Computed values

We ran r2SCAN with independent particles and r2SCANh's gap, at 589 nm on Ca8PtGe15O40 (P2) (gap: own, wavelength: 589, thickness: 500) and found that its refractive index at 589 nm, if that lies below the direct gap is 1.92 and its birefringence at 589 nm, if that lies below the direct gap is 0.086.

We ran r2SCAN+U with independent particles and HSE06's gap, at 589 nm on MgFe2O3 (No. 15) (gap: HSE06, wavelength: 589, thickness: 500) and found that its refractive index at 589 nm, if that lies below the direct gap is 2.10 and its birefringence at 589 nm, if that lies below the direct gap is 0.047.

We ran r2SCAN with independent particles and HSE06's gap, at 589 nm on RbMgBO3 (No. 198) (gap: HSE06, wavelength: 589, thickness: 500) and found that its refractive index at 589 nm, if that lies below the direct gap is 1.58 and its birefringence at 589 nm, if that lies below the direct gap is 0.000.